## InTa2S4 (space group Imm2, No. 44)
r²SCAN results
average interband contribution to Im(ε) in the 800–2500 nm range: 4.6